formula  space group  case  functional  remark  electron work function [eV]
Mn5Ge  -  (100) film, about 7 Å thick, with Cu for the outermost Mn  HSE12s  doubtful  4.45
HfPd2Cu  I4/mmm  (100) surface, 9.8 Å film  PBEsol  -  4.34
Zr3O  -  thin film exposing the (10-10) face, about 8 Å thick  vdW-DF3-opt1  -  3.33
AgPd8  -  thin film exposing the (100) face, about 8 Å thick ({110} on the underlying cubic axes), with Co for the outermost Pd  PBEsol  -  4.32
CeSi2 (cerium disilicide)  I41/amd, No. 141  (110) surface plane, 7.1 Å film  r²SCAN  -  3.71
HgYb(110) surface  Pm-3m, No. 221  7.8 Å film  HSE06  -  3.09
ZnCoRhTi(110) surface  F-43m, No. 216  6.2 Å film  HSE06  -  4.27
Pd13Si2(010) surface  P-1, No. 2  12.0 Å film  PBEsol  -  4.88